Calculations on an O vacancy near the interface of amorphous ZrO2 on amorphous Al2O3 (0.9 Å into the amorphous Al2O3 from interface 1) with HISS (remark: one site in one model; includes a wider rearrangement of the stack; a lower structure may be missing; the same calculation in HSE06 missed its lab check) yield a thermodynamic transition level ε(+2/0) relative to the valence band maximum of amorphous ZrO2 of 4.79 eV.